First-principles data

An O atom (bonded to 1 In and 2 Ga at 1.84 to 2.07 Å) in amorphous In-Ga oxide (In:Ga = 1:5) (defect-free, quenched sample 4) was studied in LAK on r2SCAN geometries (remark: such values missed their lab check; a learned potential made the glass), where its C_Q (e²qQ/h) of ¹⁷O equals 4.39 MHz.
Within rev-vdW-DF2 with HSE06 band edges, a Re atom occupying an Al lattice site (ReAl) in monoclinic Al7GaN8 (Cm) (ordered alloy, 4b site with 4 N nearest neighbors at an average distance of 1.89 Å, chemical potentials set to those of the pure elements) (remark: not checked against measurements) is found to have a defect formation energy at mid-gap of 6.67 eV and a favoured charge state with the Fermi energy at the middle of the band gap of 1 e.
Within r2SCAN + harmonic transition-state theory, a near-interface Ge dangling bond with two Si and one Ge back-bonds at SiO2 on strain-relaxed Si0.25Ge0.75(001) (0.9 Å into the Si0.25Ge0.75 from interface 1, total charge 0, reaction: Ge-H → H in one of that atom's back bonds) (remark: one path at one site in one model; the products have a lower arrangement; only H's modes are counted, with one too many at the saddle; no tunnelling; the same calculation in HSE06 missed its lab check) is found to have a kinetic isotope effect on the reverse rate constant, k_H/k_D, at 125 °C of 1.0 and a kinetic isotope effect on the reverse rate constant, k_H/k_D, at 400 °C of 1.0.
Within rev-vdW-DF2, the activated complex for boron diffusion into the (110) face of rhodium (1.6 B atoms per nm², between the lowest-energy site up to 2.15 Å below the surface and the lowest-energy site 2.15–4.3 Å below it) is found to have a Δz of B from the topmost clean-surface atoms (positive outward) of -3.41 angstrom, a shortest B–Rh distance of 1.88 angstrom and a net charge on boron (Bader partitioning) of 0.61 e.
Within LAK on r2SCAN geometries, the 108 O atoms in amorphous ternary oxide containing indium and gallium in a mole ratio of 3 to 1 (melt-quench model no. 5, without defects) (remark: such values missed their lab check; a learned potential made the glass) is found to have an all-site mean magnitude of C_Q (e²qQ/h) for ¹⁷O of 2.94 MHz, a ¹⁷O QCC C_Q (mean magnitude over the 41 oxygen atoms coordinated to 3 metal centers) of 4.21 MHz and a ¹⁷O QCC C_Q (mean magnitude over the 66 oxygen atoms coordinated to 4 metal centers) of 2.18 MHz.
Within optB88-vdW//rev-vdW-DF2, CH3CH2I on I/Mo(110) at an I precoverage of 5.3 atoms/nm² (surface cell area 1.12 nm²) (remark: the same calculation in rev-vdW-DF2 missed its lab check on clean surfaces) is found to have an adsorption energy E_ads (negative = bound) of -0.77 eV and a change in E_ads with respect to the pristine surface (positive = less strongly bound) of 0.64 eV.
the reaction AlCl3* → AlCl2* + Cl* on Al/Sc-terminated Al3Sc(111) precovered with 16.4 Al per nm² (1.16 nm² cell) was studied in harmonic transition-state theory on rev-vdW-DF2 (remark: this method missed its lab check on clean surfaces' barriers; the surface itself rearranges; an adsorbed state may be short-lived; may be too fast, as any rise to the separated fragments isn't counted; further bonds break past the saddle), where its log₁₀ of the forward rate constant k_f (s⁻¹) at 200 °C equals 7.8, its log₁₀ of the forward rate constant k_f (s⁻¹) at 300 °C equals 8.7 and its log₁₀ of the forward rate constant k_f (s⁻¹) at 400 °C equals 9.3.
An O atom (bonded to 2 In and 2 Zn; 3.61 Å from the defect) at an O vacancy holding two H (charge +2; as one H on metal and a hydroxyl; the missing O was bonded to 2 In and 2 Zn; nearest metals In at 2.1 Å, Zn at 2.1 Å, Zn at 2.4 Å, In at 2.8 Å and Zn at 3.0 Å) in amorphous ternary oxide containing indium and zinc in a mole ratio of 1 to 2 was studied in HSE06 on r2SCAN geometries (remark: such values missed their lab check; a learned potential made the glass), where its C_Q (e²qQ/h) of ¹⁷O equals -2.51 MHz.
Within HSE06-D3(BJ)//r2SCAN+rVV10, the reaction In(CH3)2* → InCH3* + CH3* (decomposition of an adsorbed fragment; the group's CH3 moves to a surface In atom that is bonded to its site, and its In atom bonds to a surface In atom that is bonded to its site) at two bonded surface atoms (In-CH3 and P-In(CH3)2) on otherwise clean (110)-oriented InP surface (1.47 nm² surface cell) (remark: r2SCAN+rVV10 missed its lab check on barriers; the surface rearranged as it relaxed) is found to have a barrier height with respect to the start of the path of 0.61 eV and an activation energy of the reverse reaction of 0.56 eV.
ZnO (P63mc) with Ti on 1.39% of the Zn sites (5.9×10²⁰ cm⁻³) (periodic array of neutral dopants, at the undoped r2SCAN lattice, no spin-orbit coupling) was studied in TASK on r2SCAN geometries (remark: not checked against measurements), where its doping-induced shift of the lowest VBM-derived level equals -0.310 eV, its spectral weight in the lowest-energy level arising from valence band edge splitting equals 16 %, its valence band edge shift due to doping (second split component from the bottom) equals 0.050 eV and its spectral weight in the next-to-lowest level arising from valence band edge splitting equals 76 %.
Within r2SCAN, a Ga atom (bonded to 4 O; 3.54 Å from the defect) at an O vacancy with one H 2.5 Å away (charge -1; as H on metal; the missing O was bonded to 2 In, 1 Ga and 1 Zn; the metals nearest to the vacant site are In at 1.8 Å, In at 1.9 Å, Ga at 2.3 Å, Zn at 2.5 Å and Zn at 3.7 Å) in amorphous In-Ga-Zn oxide (In:Ga:Zn = 1:3:2) (remark: not checked against measurements; a learned potential made the glass; metals trap two of the electrons, and in HSE06 such forms are almost never as stable as charge +1; without the cell's charged background, about 0.2 eV higher per unit of positive charge; with the core hole its sign may differ) is found to have an initial-state Ga 1s core-level shift (CLS) from the mean Ga binding energy in the defect-free film of -0.08 eV and an initial-state Ga 1s core-level binding energy shift relative to the same atom in the defect-free structure of -0.20 eV.
Within HSE06, NO on S's site in free-standing monolayer 1T-SnS2 (remark: a lower bound, as the guest's own compounds aren't counted; not checked against measurements) is found to have a charge-neutral formation energy, Sn-rich limit, with N2 and O2 molecules as the N and O references of 0.46 eV and a charge-neutral formation energy, S-rich limit, with N2 and O2 molecules as the N and O references of 1.14 eV.
Within ωB97M-V/SMD//B3LYP-D4, the aqueous oxidation of the Si-Si bond of Si(OH)3-SiH2PH2 (a cluster model of phosphorus-doped silicon) by peracetic acid (3 extra explicit H2O, [etchant] = 1 M, multistep oxidation pathway) (remark: this method missed its lab check; the change with temperature is unreliable) is found to have a maximum Gibbs energy rise from the reactants or any minimum to a later transition state at 80 °C of 87.1 kJ mol⁻¹ and a lg(k/s⁻¹) per bond from Eyring theory at 80 °C and c(etchant) = 1 mol/L of 0.0.
A Ge atom occupying an Y lattice site neighboring interstitial O (Ge(Y)–O(i)) in cubic yttrium sesquioxide (Ia-3) (charge +2, spin 1/2, on the Y site with 6 O at a mean 2.28 Å, about C1 symmetry, nucleus: Y with 6 O at 2.20 to 2.46 Å, 2.35 Å from the atom with the most spin) was studied in DD-PBE0 on HSE06 geometries (remark: the isotropic part lacks core polarization), where its isotropic hyperfine constant a of yttrium-89 equals 5.05 MHz and its ⁸⁹Y dipolar hyperfine coupling constant T (A∥ = A_iso + 2T) equals 0.21 MHz.
A Br atom occupying an O lattice site (BrO) in cubic strontium titanium trioxide (Pm-3m) (optimal growth conditions for doping, Br at -2.48 eV and O at -4.68 eV on a chemical-potential scale where the pure elements are 0) was studied in r2SCAN with HSE06 band edges + a hydrogenic model with r2SCAN's band mass (remark: not converged with the cell's size; not checked against measurements), where its ΔE_f(q = 0) with the Fermi energy at the VBM equals 3.70 eV.
Within r2SCAN+rVV10, one Hf atom on free-standing monolayer 1H-MoTe2 with two Te vacancies, one in each face and as close as they can be (where it lands) is found to have a Bader partial charge of hafnium of 1.12 e, a Hirshfeld spin moment of Hf of 0.00 μB, a total magnetization of 0.0 μB and a r_min(Hf–Mo) of 2.62 angstrom.
Within HSE06-D3(BJ) on r2SCAN+rVV10 geometries, an antiparallel bilayer of H-WTe2 on GaS in AbbA AcA stacking (stacking sequence read from the bottom up, capital letters denote anions, lattice-matched by strain) (remark: not checked against measurements; sensitive to the layer spacing, which this method didn't relax) is found to have a ΔE_stack w.r.t. AbbA BaB of 123.83 meV per unit cell.
An N atom (bonded to 3 Si at 1.72 to 1.78 Å; 4.2 Å from the defect's centre; 0.3 Å into the amorphous Si3N4 from the interface) at a Si vacancy (charge -1; spin moment 1 μB; 3.8 Å into the Si from the interface) in a stack of Si3N4/Si(001) stack was studied in PBEsol ΔSCF on HSE06 geometries (remark: atoms' shifts narrowly missed their lab check; one small model of the interface; atoms move off their sites), where its initial-state N 1s binding energy shift relative to the same atom in the defect-free structure equals -0.29 eV and its final-state (screening) contribution to the N 1s binding energy shift relative to the same atom in the defect-free structure equals -0.06 eV.
Within CCSD(T)//ωB97X-D3(BJ), the gas-phase dissociative ionization e⁻ + SiMe3(StBu) → SiMe3 + StBu⁺ (rearranged) + 2 e⁻ (remark: not checked against measurements) is found to have a thermochemical threshold at 0 K of 10.33 eV.
Within rev-vdW-DF2, the reaction Al(CH3)3* → Al(CH3)2* + CH3* on Al/Cu-terminated θ-CuAl2(101) (remark: it probably has a faster way to split) is found to have a d_TS(Al-C), breaking bond of 2.79 angstrom, a magnitude of the imaginary vibrational wavenumber at the saddle point, slab kept rigid of 39 1/cm, a net charge on the adsorbate at the saddle point (Bader partitioning) of -0.14 e and a change in forward activation energy on including zero-point energy of -0.01 eV.
Within G0W0@ωB97X-D3(BJ)//ωB97X-D3(BJ), gaseous TiEtCl2 (name: dichloro(ethyl)titanium) (remark: not checked against measurements) is found to have a vertical ionization energy from occupied level 1 (counted from the HOMO, degenerate levels as one) of 8.2 eV, a vertical ionization energy from occupied level 2 (counted from the HOMO, degenerate levels as one) of 9.7 eV, a vertical ionization energy from occupied level 3 (counted from the HOMO, degenerate levels as one) of 9.8 eV, a vertical ionization energy from occupied level 4 (counted from the HOMO, degenerate levels as one) of 11.7 eV, a vertical ionization energy from occupied level 5 (counted from the HOMO, degenerate levels as one) of 11.9 eV and a vertical ionization energy from occupied level 6 (counted from the HOMO, degenerate levels as one) of 12.4 eV.
An ordered monolayer of the thiol C10H5F17S (R-SH → RS* + ½ H2, R = 1H,1H,2H,2H-perfluorodecyl) on adsorbate-free TiC(100) (grafting density 3.06 molecules/nm², 2 per simulation cell) was studied in rev-vdW-DF2, where its no. of gauche bonds in tails equals 0 per cell, its average number of molecule–surface bonds equals 4 per molecule, its average adsorbate–substrate bond length d(S–C) equals 1.81 angstrom and its average adsorbate–substrate bond length d(S–Ti) equals 2.81 angstrom.
Within harmonic transition-state theory on rev-vdW-DF2, the reaction NiCp(NO)* → Ni(cyclo[CCHCHCHCH])(NO)* + H* on Ni/Si-terminated NiSi(111) precovered with 5.2 Cl per nm² (1.16 nm² cell) (remark: this method missed its lab check on clean surfaces' barriers; the barrier may be too high, as the path starts above the reactants' lowest state; the layer rearranges into a higher form than its reference, and a lower one may exist; the search may have missed a lower arrangement of the layer; may be too fast, as any rise to the separated fragments isn't counted) is found to have a log10(s_r) at 300 °C, with s_r the reactive sticking coefficient without blocking by the layer of -9.7.
Within HSE06, an Al atom occupying a La lattice site neighboring interstitial O (Al(La)–O(i)) in A-type lanthanum sesquioxide (charge +1, spin 1/2, about C1 symmetry, nucleus: La with 7 O at 2.34 to 2.72 Å, 4.79 Å from the atom with the most spin) (remark: the isotropic part lacks core polarization) is found to have a ¹³⁹La isotropic hyperfine coupling constant of 16.7 MHz and a lanthanum-139 axial hyperfine parameter b (with A∥ = a + 2b) of 3.66 MHz.